Calculated properties

| Crystal | Symmetry | Case | Theory | Remark | Result |
|---|---|---|---|---|---|
| tetragonal Al₃Ti | I4/mmm | cobalt atom occupying an aluminum lattice site (Co(Al)), the 2b Al site, D022 structure | DFT (PBEsol) | not checked against measurements | relative formation energy of Co (most stable site = 0) under extreme Al-rich conditions, at which a native defect forms at no energy cost 2.24 eV; relative formation energy of Co (most stable site = 0) under extreme Ti-rich conditions, at which a native defect forms at no energy cost 0.49 eV; formation energy relative to the most stable Co site, at the midpoint of the chemical potential range 0.99 eV |
| orthorhombic RhSi | Pnma | cobalt atom occupying a silicon lattice site (Co(Si)) | DFT (PBEsol) | not checked against measurements | relative formation energy of Co (most stable site = 0) under extreme Rh-rich conditions, at which a native defect forms at no energy cost 0.00 eV; relative formation energy of Co (most stable site = 0) under extreme Si-rich conditions, at which a native defect forms at no energy cost 4.99 eV; formation energy relative to the most stable Co site, at the midpoint of the chemical potential range 1.97 eV |
| orthorhombic PtSi | Pnma | cobalt atom occupying a silicon lattice site (Co(Si)) | r2SCAN meta-GGA | not checked against measurements; the crystal distorts easily, so it may depend on the cell | relative formation energy of Co (most stable site = 0) under extreme Pt-rich conditions, at which a native defect forms at no energy cost 1.17 eV; relative formation energy of Co (most stable site = 0) under extreme Si-rich conditions, at which a native defect forms at no energy cost 2.28 eV; formation energy relative to the most stable Co site, at the midpoint of the chemical potential range 1.72 eV |
| tetragonal Al₃Zr | I4/mmm | cobalt atom occupying a zirconium lattice site (Co(Zr)), D023 structure | RPBE | not checked against measurements; it's magnetic in only some functionals | relative formation energy of Co (most stable site = 0) under extreme Al-rich conditions, at which a native defect forms at no energy cost 0.00 eV; relative formation energy of Co (most stable site = 0) under extreme Zr-rich conditions, at which a native defect forms at no energy cost 2.33 eV; formation energy relative to the most stable Co site, at the midpoint of the chemical potential range 0.70 eV |